Mo$_{3}$Pd$_{2}$N (001) (P4$_{1}$32, No. 213), 8.5 Å slab by HSE06 → density of states within about 0.2 eV of the Fermi energy 0.528 states/eV per atom
Ca3Mg3In2Ga, (10-10) film, about 14 Å thick (on the ordered crystal's own axes), with Ba for the outermost Ca by WC (remark: doubtful) → density of states within about 0.2 eV of the Fermi energy 0.642 states/eV per atom
Pd$_{3}$Ni$_{7}$ (C2/m, No. 12) by PBEsol → density of states within about 0.2 eV of the Fermi energy 1.640 states/eV per atom, spin polarization around the Fermi energy -79.05 %, largest local spin magnetic moment μ$_{spin}$ 0.749 Bohr magnetons
AgCu6 (Immm), (110) surface, 10.5 Å film by SG4 → density of states within about 0.2 eV of the Fermi energy 0.332 states/eV per atom
WRuCu2Al6 (Amm2) by HSE06 → density of states within about 0.2 eV of the Fermi energy 0.319 states/eV per atom
BaIrGa$_{2}$ (11-20) (R-3m, No. 166), 6.4 Å slab by HSE06 → density of states within about 0.2 eV of the Fermi energy 0.608 states/eV per atom
AuBi (Fm-3m, No. 225) by r2SCAN → density of states within about 0.2 eV of the Fermi energy 0.473 states/eV per atom, ⟨v$_{F}$⟩ 13.34 10⁵ m/s
HfNbPd (100) (P4/nmm, No. 129), 6.8 Å slab by PBEsol → density of states within about 0.2 eV of the Fermi energy 1.064 states/eV per atom
Ba$_{2}$IrO$_{4}$ (I4/mmm, No. 139) by HSE03 → density of states within about 0.2 eV of the Fermi energy 0.451 states/eV per atom
HfZr2TiN4 (P4mm), (110) surface, 4.5 Å film by optB88-vdW → density of states within about 0.2 eV of the Fermi energy 0.517 states/eV per atom
VCu$_{2}$ (10-11) (P6/mmm, No. 191), 10.0 Å slab by LDA → density of states within about 0.2 eV of the Fermi energy 0.575 states/eV per atom
Ba$_{2}$Pt$_{3}$Zn$_{6}$ (10-10) (P-62m, No. 189), 6.8 Å slab by r2SCAN → density of states within about 0.2 eV of the Fermi energy 0.400 states/eV per atom